First-principles data

Crystal	Space group	Method	Result
trigonal Ba3CaBi2O9	P-3m1	r2SCAN	electrons per atom (filled shells, O 2p) 5.2; band centre from the valence band top (filled shells, O 2p) -1.45 eV
LaMoO5	P21/c	r2SCAN	electrons per atom (filled shells, O 2p) 4.6; band centre from the valence band top (filled shells, O 2p) -3.36 eV
monoclinic Mg3NiIn	C2/m	r2SCAN	electrons per atom (filled shells, Ni 3d) 9.1; band centre from the Fermi level (filled shells, Ni 3d) -1.74 eV; electrons per atom (filled shells, In 5s) 1.5; band centre from the Fermi level (filled shells, In 5s) -5.63 eV; electrons per atom (filled shells, In 5p) 3.1; band centre from the Fermi level (filled shells, In 5p) -2.62 eV
monoclinic LiBa2AlO4	P21/m	r2SCAN	electrons per atom (filled shells, Ba 5p) 5.9; band centre from the valence band top (filled shells, Ba 5p) -10.69 eV; electrons per atom (filled shells, Al 3p) 0.7; band centre from the valence band top (filled shells, Al 3p) -2.38 eV; electrons per atom (filled shells, O 2p) 5.4; band centre from the valence band top (filled shells, O 2p) -1.41 eV
monoclinic KAc2TaO6	C2/m	r2SCAN	electrons per atom (filled shells, Ta 5d) 2.4; band centre from the valence band top (filled shells, Ta 5d) -3.11 eV; electrons per atom (filled shells, O 2p) 4.9; band centre from the valence band top (filled shells, O 2p) -1.68 eV
monoclinic C12H12CuN12	C2/c	r2SCAN+rVV10	electrons per atom (filled shells, Cu 3d) 9.4; band centre from the valence band top (filled shells, Cu 3d) -2.12 eV; electrons per atom (filled shells, C 2p) 2.7; band centre from the valence band top (filled shells, C 2p) -5.61 eV; electrons per atom (filled shells, N 2p) 3.3; band centre from the valence band top (filled shells, N 2p) -4.97 eV
Bi3InTa4O16	P1	r2SCAN	electrons per atom (filled shells, In 5p) 0.7; band centre from the valence band top (filled shells, In 5p) -3.75 eV; electrons per atom (filled shells, Ta 5d) 2.3; band centre from the valence band top (filled shells, Ta 5d) -4.11 eV; electrons per atom (filled shells, O 2p) 4.9; band centre from the valence band top (filled shells, O 2p) -2.78 eV
SrPtSn2	Immm	r2SCAN	electrons per atom (filled shells, Pt 5d) 9.1; band centre from the Fermi level (filled shells, Pt 5d) -3.48 eV; electrons per atom (filled shells, Sn 5s) 1.5; band centre from the Fermi level (filled shells, Sn 5s) -7.41 eV; electrons per atom (filled shells, Sn 5p) 3.0; band centre from the Fermi level (filled shells, Sn 5p) -2.76 eV
hexagonal Tb5CuBi3	P-62m	r2SCAN+rVV10	electrons per atom (filled shells, Bi 6p) 3.6; band centre from the Fermi level (filled shells, Bi 6p) -2.99 eV
tetragonal MnRh5Zn4	P4/mmm	r2SCAN	electrons per atom (filled shells, Mn 3d) 5.5; band centre from the Fermi level (filled shells, Mn 3d) -2.73 eV; electrons per atom (filled shells, Rh 4d) 8.7; band centre from the Fermi level (filled shells, Rh 4d) -2.10 eV; electrons per atom (filled shells, Zn 3d) 10; band centre from the Fermi level (filled shells, Zn 3d) -6.74 eV
monoclinic SrGaWO5	C2/c	r2SCAN+U	electrons per atom (filled shells, O 2p) 5.0; band centre from the valence band top (filled shells, O 2p) -4.47 eV
monoclinic Tl3CeSb2S6	C2/m	r2SCAN+rVV10	electrons per atom (filled shells, Tl 6s) 1.9; band centre from the Fermi level (filled shells, Tl 6s) -5.50 eV; electrons per atom (filled shells, Tl 6p) 0.9; electrons per atom (filled shells, Ce 5d) 1.8; electrons per atom (filled shells, Ce 4f) 1.2; band centre from the Fermi level (filled shells, Ce 4f) -0.39 eV